At the hybrid DFT (HSE06) level, a Br substitutional on Te in Sr₂OTe (Cmcm) (1 in 8) (remark: doubtful) shows a total spin moment ms of the cell of 0.000 μ_B and a largest atomic spin magnetic moment of 0.000 μ_B.

At the vdW-DF2 level, a Sb substitutional on S in CuBSSe (Cc) (1 in 10) (remark: doubtful) shows a total spin moment ms of the cell of 0.318 μ_B and a largest atomic spin magnetic moment of 0.103 μ_B.

At the rVV10 level, a K substitutional on vanadium (9-fold site) in beta-divanadium pentoxide (1 in 8) shows a total spin moment ms of the cell of 1.996 μ_B and a largest atomic spin magnetic moment of 0.617 μ_B.

According to Hartree-Fock, Ag substituting for Hg in Rb2K2HgP2 (R-3m) (1 in 4) has a total spin moment ms of the cell of 1 μ_B and a largest atomic spin magnetic moment of 0.286 μ_B.

According to DFT (r2SCAN), a Fe substitutional on Co in cobalt phosphosulphide (Pca2₁) (1 in 8) has a total spin moment ms of the cell of 1 μ_B and a largest atomic spin magnetic moment of 1.191 μ_B.

According to DFT (LDA), a Zn substitutional on Ga in CaGaAlS₄ (C2/c) (1 in 6) (remark: doubtful) has a total spin moment ms of the cell of 0.475 μ_B and a largest atomic spin magnetic moment of 0.111 μ_B.

At the GAM level, a neutral Ga-on-Se antisite defect (site 5 of 8) in InGa₃Al₄Se₈ (P3m1) (48-atom cell) shows a total spin moment ms of the cell of 1 μ_B and a largest atomic spin magnetic moment of 0.151 μ_B.

At the DFT-PBEsol level, the neutral Cr vacancy in CrAsSe (Pca2₁) (24-atom cell) shows a total spin moment ms of the cell of 18 μ_B and a largest atomic spin magnetic moment of 2.860 μ_B.